Relaxed structures from a DFT study of Zr on Ir's site at the antiphase boundary on (110) in IrAl (Pm-3m)

They can include metastable forms and reference structures, such as a clean host or a free molecule. Learned potentials proposed many of the starting structures, and made any amorphous part.

A guest at one site (Al66Ir65Zr), relaxed in r2SCAN:
132
Lattice="0 8.4674 0 -8.9811 0 0 -1.4968 0.7234 23.4705" pbc="T T T"
Ir -8.978 1.727 0.924
Ir -5.985 1.727 0.924
Ir -2.991 1.728 0.924
Al -7.482 3.845 0.93
Al -4.489 3.845 0.929
Al -1.492 3.845 0.928
Ir -8.978 5.963 0.925
Ir -5.985 5.963 0.926
Ir -2.991 5.962 0.924
Al -7.482 8.078 0.932
Al -4.487 8.078 0.933
Al -1.494 8.078 0.932
Al -7.482 1.719 3.048
Al -4.489 1.717 3.046
Al -1.493 1.717 3.046
Ir -8.979 3.837 3.025
Ir -5.984 3.836 3.025
Ir -2.992 3.837 3.023
Al -7.482 5.952 3.05
Al -4.488 5.955 3.047
Al -1.494 5.954 3.047
Ir -8.978 8.069 3.031
Ir -5.987 8.07 3.031
Ir -2.991 8.069 3.028
Ir -8.98 1.711 5.128
Ir -5.984 1.711 5.129
Ir -2.992 1.703 5.127
Al -1.509 3.825 5.15
Ir -8.981 5.941 5.135
Ir -5.984 5.941 5.134
Ir -2.992 5.947 5.133
Al -7.482 3.825 5.156
Al -4.475 3.826 5.15
Al -7.483 8.061 5.171
Al -4.494 8.059 5.167
Al -1.489 8.059 5.168
Ir -9.002 3.797 7.206
Ir -5.963 3.798 7.207
Ir -2.992 3.806 7.227
Ir -2.993 8.043 7.231
Ir -8.98 8.057 7.239
Ir -5.985 8.055 7.239
Al -7.482 1.686 7.298
Al -4.478 1.694 7.293
Al -1.504 1.693 7.294
Al -7.485 5.943 7.285
Al -4.48 5.929 7.303
Al -1.505 5.93 7.303
Al -7.486 3.844 9.216
Ir -2.99 1.596 9.342
Ir -5.985 5.85 9.327
Ir -8.989 5.855 9.326
Ir -8.974 1.627 9.401
Ir -5.984 1.619 9.399
Ir -2.997 5.781 9.368
Al -4.449 7.952 9.421
Al -1.534 7.955 9.42
Al -4.508 3.735 9.458
Al -1.476 3.74 9.457
Al -7.483 7.995 9.456
Al -2.987 0.484 11.644
Zr -7.476 2.43 11.57
Al -2.989 4.601 11.66
Al -9.03 4.79 11.669
Al -5.925 4.792 11.674
Al -9.141 8.747 11.658
Al -5.815 8.744 11.656
Ir -4.614 2.593 11.777
Ir -1.363 2.596 11.773
Ir -7.477 6.845 11.752
Ir -4.413 6.798 11.772
Ir -1.559 6.8 11.77
Ir -7.478 0.448 13.803
Al -2.987 2.499 13.767
Ir -7.478 4.585 13.829
Al -8.968 6.734 13.805
Al -5.989 6.734 13.806
Al -2.988 6.725 13.843
Al -9.024 2.514 13.904
Al -5.934 2.514 13.907
Ir -4.472 4.613 13.875
Ir -1.503 4.613 13.874
Ir -4.47 8.85 13.883
Ir -1.507 8.85 13.882
Al -8.967 4.611 15.93
Al -5.992 4.611 15.93
Al -2.988 4.604 15.945
Al -8.965 8.833 15.928
Al -5.992 8.833 15.929
Ir -7.479 2.483 15.984
Ir -4.475 2.485 15.991
Ir -1.502 2.484 15.99
Ir -7.479 6.729 15.965
Ir -4.492 6.718 15.97
Ir -1.485 6.718 15.97
Al -2.989 8.833 15.954
Al -8.979 2.475 18.066
Al -5.981 2.475 18.066
Al -2.989 2.475 18.077
Ir -7.479 4.589 18.074
Ir -4.487 4.595 18.076
Ir -1.49 4.595 18.076
Al -8.973 6.711 18.059
Al -5.986 6.711 18.059
Al -2.989 6.709 18.058
Ir -7.479 8.83 18.078
Ir -4.488 8.823 18.078
Ir -1.49 8.822 18.077
Ir -7.48 2.468 20.186
Ir -4.486 2.467 20.184
Ir -1.492 2.467 20.184
Al -8.977 4.584 20.174
Al -5.984 4.584 20.175
Al -2.989 4.586 20.174
Ir -7.48 6.699 20.18
Ir -4.487 6.7 20.181
Ir -1.492 6.7 20.18
Al -8.976 8.817 20.175
Al -5.984 8.817 20.175
Al -2.989 8.815 20.174
Al -8.977 2.459 22.29
Al -5.984 2.459 22.291
Al -2.99 2.459 22.29
Ir -7.481 4.577 22.289
Ir -4.487 4.576 22.287
Ir -1.493 4.576 22.288
Al -8.978 6.693 22.289
Al -5.984 6.693 22.289
Al -2.989 6.693 22.288
Ir -7.48 8.808 22.289
Ir -4.487 8.81 22.288
Ir -1.493 8.809 22.288

A guest at one site (Al66Ir65Zr), relaxed in r2SCAN:
132
Lattice="0 8.4674 0 -8.9811 0 0 -1.4968 0.7234 23.4705" pbc="T T T"
Ir -8.978 1.729 0.928
Ir -5.984 1.73 0.929
Ir -2.99 1.729 0.928
Al -7.481 3.846 0.938
Al -4.487 3.846 0.938
Al -1.493 3.846 0.938
Ir -8.978 5.963 0.929
Ir -5.984 5.963 0.93
Ir -2.99 5.963 0.93
Al -7.481 8.079 0.937
Al -4.487 8.079 0.938
Al -1.493 8.079 0.937
Al -7.482 1.723 3.05
Al -4.487 1.723 3.048
Al -1.494 1.723 3.048
Ir -8.978 3.84 3.029
Ir -5.984 3.84 3.03
Ir -2.991 3.839 3.031
Ir -8.978 8.073 3.028
Ir -5.985 8.073 3.028
Ir -2.991 8.074 3.029
Al -7.482 5.955 3.053
Al -4.488 5.955 3.054
Al -1.494 5.955 3.053
Ir -8.98 1.713 5.126
Ir -5.983 1.713 5.126
Ir -2.991 1.713 5.129
Ir -8.978 5.945 5.131
Ir -5.986 5.946 5.131
Ir -2.991 5.946 5.132
Al -7.482 3.831 5.168
Al -4.488 3.831 5.169
Al -1.494 3.831 5.169
Al -7.482 8.06 5.162
Al -4.49 8.06 5.161
Al -1.492 8.06 5.161
Ir -8.978 3.817 7.226
Ir -5.986 3.817 7.226
Ir -2.991 3.816 7.229
Ir -8.98 8.041 7.218
Ir -5.984 8.041 7.218
Ir -2.992 8.041 7.216
Al -7.482 1.699 7.268
Al -4.477 1.702 7.286
Al -1.505 1.702 7.287
Al -7.483 5.932 7.311
Al -4.493 5.927 7.301
Al -1.49 5.928 7.301
Ir -8.979 1.617 9.289
Ir -5.985 1.614 9.29
Ir -2.993 1.585 9.343
Ir -2.992 5.818 9.349
Al -7.482 3.744 9.43
Al -4.488 3.742 9.432
Al -1.495 3.742 9.433
Ir -8.984 5.83 9.364
Ir -5.982 5.829 9.363
Al -7.482 7.974 9.417
Al -4.465 7.962 9.384
Al -1.518 7.964 9.382
Al -9.124 0.479 11.446
Al -5.836 0.478 11.451
Al -8.977 4.67 11.642
Al -5.982 4.669 11.643
Al -2.989 4.702 11.634
Al -2.989 0.45 11.66
Ir -4.458 2.622 11.737
Ir -1.517 2.624 11.74
Ir -4.5 6.846 11.735
Ir -1.479 6.849 11.733
Ir -7.479 2.513 11.823
Ir -7.48 6.9 11.849
Zr -7.485 8.817 13.654
Al -2.989 2.442 13.799
Al -9.064 2.601 13.814
Al -5.895 2.597 13.813
Al -9.079 6.599 13.838
Al -5.881 6.602 13.838
Al -2.989 6.761 13.784
Ir -7.479 4.616 13.861
Ir -4.444 4.608 13.877
Ir -1.536 4.609 13.877
Ir -4.546 8.838 13.888
Ir -1.428 8.839 13.888
Ir -7.479 2.45 15.949
Al -2.988 8.827 15.929
Ir -4.475 2.479 15.986
Ir -1.502 2.479 15.986
Al -8.965 4.593 15.956
Al -5.993 4.592 15.955
Al -2.989 4.59 15.966
Ir -7.478 6.738 15.959
Ir -4.467 6.703 15.993
Ir -1.509 6.703 15.993
Al -9.008 8.827 16.014
Al -5.952 8.827 16.01
Al -8.968 2.473 18.062
Al -5.991 2.473 18.063
Al -2.989 2.469 18.074
Ir -7.48 4.587 18.093
Ir -4.488 4.583 18.088
Ir -1.49 4.583 18.088
Al -8.97 6.697 18.065
Al -5.988 6.697 18.065
Al -2.989 6.698 18.081
Ir -7.479 8.818 18.098
Ir -4.48 8.818 18.096
Ir -1.498 8.818 18.096
Ir -7.48 2.459 20.192
Ir -4.488 2.463 20.19
Ir -1.492 2.463 20.19
Al -8.975 4.579 20.187
Al -5.985 4.579 20.186
Al -2.989 4.578 20.185
Ir -7.48 6.699 20.195
Ir -4.488 6.694 20.192
Ir -1.492 6.694 20.192
Al -8.978 8.813 20.189
Al -5.982 8.813 20.189
Al -2.99 8.813 20.194
Al -8.978 2.457 22.296
Al -5.984 2.457 22.296
Al -2.99 2.458 22.295
Ir -7.481 4.574 22.297
Ir -4.487 4.574 22.296
Ir -1.493 4.574 22.296
Al -8.977 6.691 22.297
Al -5.984 6.691 22.298
Al -2.99 6.69 22.296
Ir -7.481 8.809 22.298
Ir -4.487 8.808 22.297
Ir -1.493 8.808 22.296

A guest at one site (Al66Ir65Zr), relaxed in r2SCAN:
132
Lattice="0 8.4674 0 -8.9811 0 0 -1.4968 0.7234 23.4705" pbc="T T T"
Ir -8.978 1.729 0.938
Ir -5.984 1.73 0.939
Ir -2.99 1.729 0.937
Al -7.481 3.846 0.945
Al -4.487 3.845 0.945
Al -1.494 3.846 0.944
Ir -8.977 5.963 0.937
Ir -5.984 5.963 0.938
Ir -2.991 5.963 0.937
Al -7.48 8.079 0.946
Al -4.488 8.08 0.946
Al -1.494 8.078 0.945
Ir -8.978 3.842 3.036
Ir -5.985 3.842 3.037
Ir -2.99 3.842 3.036
Ir -8.978 8.076 3.037
Ir -5.984 8.076 3.038
Ir -2.991 8.076 3.037
Al -7.481 1.724 3.061
Al -4.487 1.724 3.061
Al -1.494 1.724 3.06
Al -7.482 5.958 3.06
Al -4.487 5.958 3.06
Al -1.493 5.958 3.06
Ir -8.978 1.716 5.137
Ir -5.985 1.717 5.137
Ir -2.991 1.718 5.137
Ir -2.991 5.949 5.135
Ir -8.978 5.95 5.138
Ir -5.985 5.951 5.138
Al -7.481 3.832 5.174
Al -4.489 3.833 5.173
Al -1.493 3.833 5.173
Al -7.481 8.066 5.176
Al -4.487 8.066 5.176
Al -1.494 8.066 5.175
Ir -8.977 3.814 7.23
Ir -5.985 3.815 7.23
Ir -2.991 3.817 7.228
Ir -8.978 8.05 7.231
Ir -5.985 8.05 7.231
Ir -2.991 8.05 7.227
Al -7.481 1.701 7.304
Al -4.488 1.702 7.303
Al -1.494 1.702 7.303
Al -7.481 5.938 7.306
Al -4.488 5.939 7.301
Al -1.494 5.94 7.301
Ir -8.975 1.587 9.344
Ir -5.989 1.586 9.344
Ir -2.992 1.578 9.344
Ir -8.983 5.826 9.343
Ir -5.98 5.825 9.343
Ir -2.991 5.837 9.339
Al -7.482 3.749 9.425
Al -4.483 3.754 9.407
Al -1.499 3.755 9.406
Al -7.482 7.971 9.43
Al -4.492 7.977 9.43
Al -1.49 7.977 9.431
Al -8.968 0.447 11.631
Al -5.992 0.446 11.631
Al -2.99 0.43 11.629
Al -8.977 4.692 11.63
Al -5.983 4.691 11.631
Al -2.99 4.721 11.616
Ir -7.479 2.617 11.7
Ir -4.426 2.621 11.667
Ir -1.55 2.622 11.667
Ir -7.481 6.826 11.741
Ir -4.502 6.846 11.73
Ir -1.477 6.847 11.732
Al -9.105 2.5 13.608
Al -5.855 2.499 13.608
Al -2.99 2.491 13.797
Ir -4.469 4.625 13.841
Ir -1.511 4.626 13.841
Al -8.965 6.726 13.773
Al -5.996 6.725 13.771
Al -2.99 6.732 13.759
Ir -7.481 4.565 13.919
Ir -4.476 8.84 13.853
Ir -1.504 8.841 13.854
Ir -7.481 8.895 13.936
Zr -7.48 2.455 15.796
Al -2.99 4.543 15.929
Al -9.057 4.693 15.948
Al -5.903 4.693 15.948
Al -2.989 8.863 15.933
Ir -4.542 2.469 15.98
Ir -1.437 2.47 15.977
Ir -7.48 6.707 15.964
Ir -4.448 6.7 15.97
Ir -1.531 6.701 15.97
Al -9.069 8.707 15.963
Al -5.891 8.707 15.964
Al -2.989 2.462 18.05
Al -9.01 2.462 18.131
Al -5.95 2.462 18.131
Ir -7.479 4.561 18.065
Ir -4.473 4.582 18.094
Ir -1.505 4.582 18.094
Al -8.966 6.695 18.079
Al -5.994 6.695 18.079
Al -2.989 6.692 18.082
Ir -7.479 8.834 18.07
Ir -4.469 8.804 18.1
Ir -1.509 8.804 18.1
Ir -7.48 2.457 20.211
Ir -4.48 2.456 20.205
Ir -1.499 2.457 20.205
Al -8.97 4.578 20.183
Al -5.99 4.579 20.184
Al -2.989 4.576 20.195
Ir -7.48 6.692 20.204
Ir -4.488 6.689 20.196
Ir -1.491 6.689 20.196
Al -8.971 8.803 20.187
Al -5.989 8.803 20.187
Al -2.989 8.804 20.2
Al -8.978 2.455 22.308
Al -5.983 2.455 22.308
Al -2.99 2.455 22.313
Ir -7.48 4.57 22.305
Ir -4.488 4.573 22.302
Ir -1.492 4.573 22.302
Al -8.976 6.689 22.306
Al -5.985 6.689 22.306
Al -2.99 6.688 22.304
Ir -7.481 8.808 22.307
Ir -4.488 8.804 22.303
Ir -1.492 8.804 22.303

A guest at one site (Al66Ir65Zr, net moment 1.8 μB), relaxed in r2SCAN:
132
Lattice="0 8.4674 0 -8.9811 0 0 -1.4968 0.7234 23.4705" pbc="T T T"
Al -7.472 3.853 0.95
Ir -8.977 5.963 0.948
Ir -2.99 5.963 0.948
Ir -8.989 1.729 0.961
Ir -5.983 1.73 0.969
Ir -2.977 1.729 0.962
Al -4.494 3.853 0.95
Al -1.493 3.851 0.954
Ir -5.983 5.962 0.973
Al -7.473 8.071 0.952
Al -4.494 8.071 0.953
Al -1.493 8.073 0.956
Al -7.481 1.725 3.08
Al -4.487 1.725 3.08
Al -1.493 1.725 3.087
Ir -8.977 3.844 3.052
Ir -5.984 3.839 3.06
Ir -2.99 3.844 3.052
Al -7.48 5.959 3.076
Al -4.488 5.959 3.076
Al -1.493 5.958 3.072
Ir -8.977 8.076 3.052
Ir -5.984 8.081 3.061
Ir -2.99 8.076 3.053
Ir -8.978 1.718 5.157
Ir -5.985 1.719 5.16
Ir -2.99 1.718 5.157
Al -7.481 3.834 5.191
Al -4.488 3.834 5.191
Al -1.494 3.835 5.19
Ir -8.978 5.952 5.154
Ir -5.984 5.952 5.157
Ir -2.991 5.952 5.154
Al -7.48 8.068 5.192
Al -4.488 8.068 5.191
Al -1.494 8.066 5.19
Ir -8.978 3.818 7.248
Ir -2.991 3.817 7.248
Ir -8.979 8.051 7.248
Ir -5.984 8.05 7.25
Ir -2.991 8.051 7.249
Al -7.481 1.705 7.322
Al -4.488 1.705 7.321
Al -1.494 1.705 7.321
Ir -5.985 3.818 7.25
Al -7.481 5.939 7.321
Al -4.487 5.939 7.32
Al -1.494 5.939 7.32
Ir -8.98 1.587 9.361
Ir -5.983 1.586 9.362
Ir -2.991 1.586 9.362
Al -7.482 3.744 9.443
Al -4.488 3.744 9.443
Al -1.494 3.745 9.443
Ir -8.978 5.822 9.363
Ir -5.984 5.822 9.363
Ir -2.991 5.821 9.363
Al -7.482 7.979 9.444
Al -4.488 7.976 9.446
Al -1.494 7.977 9.446
Al -8.977 0.449 11.643
Al -5.983 0.448 11.644
Al -2.99 0.448 11.644
Al -8.975 4.683 11.643
Al -5.984 4.683 11.643
Al -2.99 4.684 11.645
Ir -7.481 2.602 11.718
Ir -4.488 2.606 11.72
Ir -1.492 2.607 11.72
Ir -7.481 6.84 11.722
Ir -4.485 6.838 11.726
Ir -1.492 6.84 11.727
Al -8.978 2.488 13.762
Al -5.983 2.488 13.762
Al -2.99 2.487 13.754
Ir -7.48 4.604 13.83
Ir -4.487 4.61 13.839
Ir -1.492 4.61 13.839
Al -8.976 6.721 13.768
Al -5.985 6.721 13.767
Al -2.99 6.722 13.772
Ir -7.48 8.846 13.833
Ir -4.487 8.842 13.84
Ir -1.492 8.843 13.84
Ir -7.48 2.474 15.915
Ir -4.472 2.474 15.922
Ir -1.508 2.474 15.921
Al -8.97 4.6 15.902
Al -5.991 4.6 15.903
Al -2.99 4.599 15.9
Ir -7.48 6.708 15.914
Ir -4.487 6.708 15.938
Ir -1.493 6.708 15.938
Al -8.969 8.818 15.905
Al -5.992 8.818 15.905
Al -2.99 8.818 15.901
Al -9.036 2.469 17.936
Al -5.926 2.469 17.938
Ir -7.482 4.577 18.048
Ir -4.474 4.592 18.043
Ir -1.506 4.593 18.042
Al -8.96 6.701 18.015
Al -6.001 6.7 18.015
Al -2.99 6.7 18.024
Ir -4.475 8.806 18.045
Ir -1.505 8.806 18.045
Al -2.99 2.466 18.054
Ir -7.481 8.822 18.056
Zr -7.48 2.457 20.166
Ir -4.513 2.456 20.178
Ir -1.466 2.459 20.175
Al -2.99 4.539 20.165
Al -9.035 4.659 20.162
Al -5.927 4.658 20.163
Ir -7.48 6.692 20.175
Ir -4.462 6.691 20.176
Ir -1.517 6.692 20.175
Al -9.034 8.726 20.17
Al -5.926 8.725 20.171
Al -2.989 8.845 20.167
Al -2.989 2.455 22.277
Ir -7.48 4.567 22.301
Ir -4.475 4.582 22.309
Ir -1.504 4.582 22.308
Al -8.961 6.688 22.315
Al -5.999 6.687 22.315
Al -2.989 6.687 22.307
Ir -7.479 8.807 22.307
Ir -4.473 8.793 22.311
Ir -1.505 8.794 22.31
Al -9.033 2.452 22.39
Al -5.925 2.452 22.392

A guest at one site (Al66Ir65Zr, net moment 1.9 μB), relaxed in r2SCAN:
132
Lattice="0 8.4674 0 -8.9811 0 0 -1.4968 0.7234 23.4705" pbc="T T T"
Ir -8.989 1.741 0.949
Ir -5.983 1.73 0.944
Ir -2.978 1.741 0.95
Ir -5.982 5.965 0.949
Al -1.493 8.08 0.925
Al -7.464 3.847 0.964
Al -4.503 3.846 0.965
Al -1.493 3.846 0.955
Ir -8.989 5.953 0.95
Ir -2.977 5.953 0.951
Al -7.535 8.079 1.037
Al -4.431 8.079 1.04
Al -7.473 1.733 3.073
Al -4.495 1.734 3.073
Al -1.493 1.732 3.076
Ir -8.977 3.843 3.056
Ir -5.984 3.843 3.083
Ir -2.99 3.843 3.057
Al -7.473 5.951 3.074
Al -4.494 5.951 3.075
Al -1.493 5.953 3.077
Ir -8.99 8.077 3.069
Ir -5.984 8.078 3.077
Ir -2.977 8.077 3.07
Ir -8.978 1.719 5.16
Ir -5.984 1.714 5.169
Ir -2.991 1.719 5.161
Al -7.48 3.834 5.199
Al -4.488 3.834 5.199
Al -1.493 3.834 5.195
Ir -8.978 5.951 5.16
Ir -5.984 5.957 5.17
Ir -2.991 5.951 5.161
Al -7.481 8.068 5.203
Al -4.487 8.067 5.203
Al -1.493 8.068 5.21
Al -7.48 1.705 7.327
Al -4.488 1.705 7.327
Al -1.494 1.706 7.325
Ir -8.978 3.817 7.255
Ir -5.984 3.816 7.259
Ir -2.991 3.817 7.256
Al -7.48 5.939 7.327
Al -4.488 5.939 7.326
Al -1.493 5.937 7.325
Ir -8.978 8.051 7.259
Ir -5.984 8.052 7.263
Ir -2.991 8.05 7.259
Ir -8.979 1.587 9.369
Ir -5.983 1.588 9.373
Ir -2.991 1.586 9.37
Ir -8.978 5.82 9.37
Ir -5.983 5.819 9.371
Ir -2.991 5.819 9.37
Al -7.482 3.743 9.452
Al -4.488 3.742 9.452
Al -1.494 3.743 9.451
Al -7.481 7.977 9.452
Al -4.489 7.976 9.454
Al -1.494 7.977 9.453
Al -8.976 0.448 11.648
Al -5.984 0.447 11.649
Al -2.99 0.448 11.649
Al -8.977 4.682 11.65
Ir -7.481 2.605 11.731
Ir -4.486 2.604 11.732
Ir -1.493 2.605 11.732
Al -5.983 4.681 11.65
Al -2.989 4.682 11.651
Ir -7.481 6.836 11.729
Ir -4.486 6.837 11.732
Ir -1.492 6.838 11.732
Al -8.976 2.486 13.775
Al -5.984 2.486 13.775
Al -2.99 2.487 13.776
Ir -7.48 4.608 13.843
Ir -4.486 4.607 13.846
Ir -1.492 4.607 13.846
Al -8.977 6.719 13.775
Al -5.984 6.719 13.774
Al -2.99 6.718 13.777
Ir -7.48 8.84 13.839
Ir -4.486 8.841 13.843
Ir -1.493 8.841 13.842
Ir -7.48 2.467 15.932
Ir -4.487 2.473 15.941
Ir -1.493 2.473 15.941
Al -8.976 4.59 15.903
Al -5.985 4.59 15.903
Al -2.99 4.591 15.907
Ir -7.48 6.71 15.933
Ir -4.487 6.705 15.941
Ir -1.492 6.706 15.941
Al -8.977 8.824 15.898
Al -5.983 8.824 15.899
Al -2.99 8.824 15.892
Al -8.97 2.473 18.027
Al -5.992 2.473 18.027
Al -2.99 2.471 18.024
Ir -7.481 4.581 18.018
Ir -4.487 4.581 18.045
Ir -1.494 4.581 18.045
Al -8.97 6.691 18.029
Al -5.992 6.691 18.029
Al -2.99 6.692 18.025
Ir -7.481 8.814 18.024
Ir -4.474 8.814 18.032
Ir -1.506 8.815 18.031
Al -8.961 4.578 20.137
Al -6.001 4.578 20.137
Al -2.991 4.578 20.146
Al -9.034 8.813 20.062
Al -5.93 8.813 20.064
Ir -7.482 2.459 20.153
Ir -4.475 2.471 20.151
Ir -1.506 2.472 20.151
Ir -7.482 6.694 20.158
Ir -4.476 6.683 20.153
Ir -1.506 6.683 20.152
Al -2.991 8.811 20.176
Al -2.991 2.422 22.286
Al -9.032 2.538 22.284
Al -5.93 2.537 22.284
Ir -7.481 4.574 22.286
Ir -4.464 4.573 22.286
Ir -1.516 4.574 22.286
Al -9.032 6.611 22.288
Al -5.929 6.609 22.289
Al -2.99 6.726 22.287
Zr -7.481 8.808 22.286
Ir -4.51 8.806 22.287
Ir -1.47 8.809 22.285
